[DFT-r2SCAN] stannite-type Cu₂CdGeTe₄, substitutional Ni on the Cu site (Ni_Cu), sublattice concentration 1/8 (remark: doubtful): total spin moment per cell = 0.407 μ_B, highest spin magnetic moment among all atomic sites = 0.369 μ_B
[r²SCAN+rVV10] Sc₄FeCo₃ (I4/mmm), (100) slab, 4.3-Å-thick slab: work function = 3.48 eV
[LC-ωPBE] ordered PbS₀.₁₂₅Se₀.₈₇₅ (Pmmm), neutral vacancy on the Pb sublattice (V_Pb) (site 4 of 4), 32 atoms/cell (remark: doubtful: differences from other cells or methods may come from unequal k-meshes, smearings or other settings): calculated width of the largest electronic gap close to EF = 4.350 eV, total spin moment per cell = 2 μ_B, highest spin magnetic moment among all atomic sites = 0.136 μ_B
[r²SCAN+SOC] YFe₂GeP (I4mm), substitutional As on the P site (As_P), sublattice concentration 1/5: mean density of states in a window of roughly ±0.4 eV centred on EF = 0.611 states/eV per atom
[DFT (LDA)] Cu₃AsSe₄ (P4̄3m), substitutional P on the Se site (P_Se), sublattice concentration 1/16 (remark: doubtful: it includes the strain energy of another functional's geometry): substitution energy E_sub = 0.52 eV
[OFR2] RbBeF₃ (P2₁2₁2₁), neutral H interstitial defect (Hᵢ), 40 atoms/cell: total spin moment per cell = 1 μ_B
[DFT-r2SCAN] Cs₂TlMnCl₆, slab model of the (110) surface, film thickness ~8 Å, plane indexed on the ordered lattice, I replacing the outermost Cl atoms: work function = 5.68 eV
[DFT-HSE06] NiMoF6 (R-3) (remark: doubtful): calculated width of the largest electronic gap close to EF = 2.287 eV
[r²SCAN+D4] SrZn₂Al₅ (Immm), (010) slab, 14.6-Å-thick slab: mean density of states in a window of roughly ±0.2 eV centred on EF = 0.348 states/eV per atom
[PBEsol+U] 2H-CuAlO₂, (101̄0) slab, 9.9-Å-thick slab: EA = 3.46 eV
[DFT-r2SCAN] Sc₂HfRu₃ (P4/mmm): a = 3.206 Å, lattice parameter c = 9.611 Å
[DFT-r2SCAN] HfSnS₂Te₂ (Cm), substitutional Se on the Te site (Se_Te) (site 3 of 3), sublattice concentration 1/12: a = 13.95 Å, cell length b = 7.435 Å, lattice parameter c = 7.962 Å, doped-site bond distance d_avg, averaged over the 3 nearest neighbours = 2.756 Å, relative variation of the volume per atom = -0.758 %
[DFT-HSE06] Ta₅W (Cmmm), (100) slab, 13.8-Å-thick slab: calculated band-gap energy = 0.00 eV
[WC] La₂Rh₂Au (Cmmm), (110) slab, 3.8-Å-thick slab (remark: doubtful: it includes the strain energy of another functional's geometry): surface energy σ = 1.31 J/m²
[rev-vdW-DF2] La₂Cu₃Ga (Fmmm): mean density of states in a window of roughly ±0.4 eV centred on EF = 0.859 states/eV per atom
[HISS+SOC] CdSnO3 (R3c), (11-20) surface, 5.5 Å film: ionisation energy = 7.64 eV
[DFT-HSE06] SrS3 (Aea2), (010) surface, 16.1 Å film: calculated band-gap energy = 2.27 eV
[DFT-PBEsol] CsRb₂OsO₄ (I4̄m2), substitutional Rh on the Os site (Rh_Os), sublattice concentration 1/4: substitution energy E_sub = 1.49 eV
[DFT-r2SCAN] CaMgBi (I4/mmm), (100) surface, 6.8 Å film: work function = 3.60 eV
[vdW-DF-cx] InPd₄Sb₃ (Imm2): mean density of states in a window of roughly ±0.4 eV centred on EF = 0.450 states/eV per atom
[vdW-DF-cx] ordered AuBr₀.₅I₀.₅, substitutional Cl on the I site (Cl_I) in a sheet, sublattice concentration 1/9: calculated width of the largest electronic gap close to EF = 1.681 eV, calculated HOMO-LUMO energy gap ΔEHL = 1.681 eV
[DFT-r2SCAN] HfTa₃C₂ (P3̄m1), substitutional Y on the Hf site (Y_Hf), sublattice concentration 1/6: a = 6.314 Å, lattice parameter c = 5.051 Å, doped-site bond distance d_avg, averaged over the 3 nearest neighbours = 2.394 Å, relative variation of the volume per atom = 1.150 %
[HISS] ScVO4 (P2/c), (010) surface, 5.2 Å film: ionisation energy = 9.57 eV
[HISS+SOC] Pb₃CdS₂Se₂ (R3̄m): calculated direct band gap = 0.789 eV